Calculated properties

formula & space group & functional & remark & result \\
\hline
YBi3O4Se2 & Amm2 & r2SCAN & doubtful & electron band mass 0.36 m₀ \\
Nb$_{6}$Mn$_{5}$Ru & Immm & HSE06 & - & calculated band-gap energy 0.0 eV \\